Simulation summary

TiSiO4 (P-3m1) was studied in DFT (PBE), where its electron effective mass m* equals 1.27 m_0.
Within DFT (PBEsol), ordered Cd0.5Zn0.5Te (P-4m2) (+2.4% biaxial strain in the (110) plane) is found to have a lowest ω_opt(Γ) (< 0 if imaginary) of 42.36 cm-1.
Within DFT (PBE), Ta2O5 (Pmm2) is found to have a theoretical Eg of 2.04 eV. Experiment gives Ta2O5 (phase not stated) a band gap of 4.0 eV (n-type).
Within TPSS, CuInSnO4 (Pmc21) (at 5 GPa) is found to have a density of states N(E) averaged over approximately EF ± 0.4 eV of 0.188 states/eV per atom.